DFT results

vapor-phase conversion of Co(CH2CHCH2)(CO)3 and BCl3 into CoCl(CO)3 and BCl2CH2CHCH2 by exchange of ligands by ωB97X-D3(BJ) (ωB97X-V for some structures) → entropy change at 298 K and 1 bar from the separated reactants to the singlet activated complex of step 2 of 2 -174.8 J/(mol K), zero-point energy contribution to the transition-state enthalpy relative to the separated reactants (singlet pathway, step 2 of 2) 2.9 kJ mol⁻¹
polar orthorhombic HfO2 (Pca21, No. 29), W substitutional on Hf, charge +1, spin 1/2, about C1 symmetry, nucleus: Hf with 7 O at 2.02 to 2.24 Å, 3.39 Å from the atom with the most spin by DD-PBE0 on HSE06 geometries (remark: hardly checked against measurements for such a metal; the electron may be partly the host's own; the isotropic part lacks core polarization) → A_iso(¹⁷⁷Hf) 13.3 MHz, axial part (A∥ − A_iso)/2 of the ¹⁷⁷Hf hyperfine tensor 0.63 MHz